| Compound | Case | Theory | Remark | Lowest formation energy plus long-range migration barrier (charge +1) [eV] |
|---|---|---|---|---|
| a-In-Ga-Zn-O (In:Ga:Zn = 10:1:1) containing an H_i defect | simulation cell of 177 atoms, sample ID 7, Fermi level at the conduction band bottom, energies vs. ½H₂ | HSE06 hybrid DFT | a learned potential made the glass; the activation energy is too high, to judge by measurements | -0.33 |
| interstitial H in amorphous In-Zn oxide (In:Zn = 2:1) | 168-atom sample no. 4, Fermi level at the conduction band minimum, against ½H2 | HSE06 hybrid DFT | a learned potential made the glass; the activation energy is too high, to judge by measurements | -0.44 |
| H_i defect in amorphous In-Sn oxide, cation ratio In:Sn = 9:1 | sample-averaged, Fermi level at the conduction band minimum (n-type limit), ½H₂ reference | HSE06 (relaxed in HSE06) | a learned potential made the glass; the activation energy is too high, to judge by measurements on In-Ga-Zn oxides | -0.32 |